Simulation summary

crystal & symmetry & method & K_0 [GPa] \\
\hline
NiAs-type AuSn & - & DFT-r2SCAN & 86 \\
InAuSb₂ & P3m1 & DFT-PBE & 42 \\
PdPt2Ni & Pmmm & EAM (force field) & 248 \\
Pb2ZrSnO6 & Cm & SevenNet-l3i5 (machine-learned potential) & 110 \\
Co4NiSi10 & R-3m & SevenNet-0 (machine-learned potential) & 154 \\
L10 AuAg & P4/mmm & DFT-PBE & 115 \\
YInN₂ & P4/mmm & DFT-r2SCAN & 169 \\
Co₃PdNi₃ & R3 & EAM (force field) & 171 \\
SrPbTi2O6 & Fm-3m & MACE-MPA-0 (machine-learned potential) & 174 \\
Li2PdO2 & Immm & DFT-PBEsol & 100 \\
Li₃Pb & Fm3̄m & PET-OMAD-S (machine-learned potential) & 26 \\
NaCuNb2O6 & R3 & SevenNet-l3i5 (machine-learned potential) & 132 \\
L12 PtPd₃ & - & DFT-PBE & 189 \\
ordered Si₀.₁₂₅Ge₀.₈₇₅ & P4̄3m & PET-OMAD-S (machine-learned potential) & 67 \\
AgAlSSe & R3m & PET-OMAD-S+D3(BJ) (machine-learned potential) & 65 \\
chalcopyrite LiInTe₂ & I4̄2d & DFT-PBE & 24 \\